Simulation summary

With HSE06 (relaxed in HSE06), we obtain for the nitrogen-on-oxygen substitutional defect in InGaZnO4 (amorphous, 270 K/ps cooling) (at an O site originally bonded to Ga at 1.89 Å, Zn at 2.04 Å, Zn at 2.04 Å, Zn at 2.10 Å) (remark: a learned potential made the glass; not checked against measurements, and a related check on crystals missed; the RPA puts such levels lower in energy; one site in one model; may include the glass's own relaxation) a transition level below conduction band (+1/-1) of 0.70 eV.